Calculated properties

compound; symmetry; system; theory; remark; result
Cl3 Si1; R-3; at 1.5 GPa; HSE06+BSE; -; "lowest direct exciton binding energy 1.695 eV; lowest bright exciton energy 4.745 eV; strong-absorption onset (α = 10 μm⁻¹) 4.875 eV; reflectance at 589 nm 9.103 %; real part of the complex refractive index at 589 nm 1.864"
Al1 Co4 W1; F-43m; -; DFT-HSE06; doubtful; V/N 13.0 Å³/atom